Within MACE-MPA-0 (machine-learned potential), a neutral O interstitial in Al7As5Sb2 (I-4m2, no. 119) (28-atom supercell, referenced to the pure elements) is found to have an energy of formation of -2.44 eV.

A neutral Fe antisite on the Co site in FeCoNi2 (P-3m1, no. 164) (36-atom supercell, referenced to the pure elements) was studied in MACE-MPA-0 (machine-learned potential), where its energy of formation equals -0.16 eV.

A neutral Mo vacancy defect in Sc2MoCr (P4mm, no. 99) (32-atom supercell, referenced to the pure elements) was studied in PET-OMat-S (machine-learned potential), where its energy of formation equals 2.79 eV.

Within SevenNet-l3i5 (machine-learned potential), a neutral Ga vacancy (9-fold site) in CaCoGa6 (P4/mmm) (32-atom cell, from the pure elements) is found to have an energy of formation of 1.03 eV.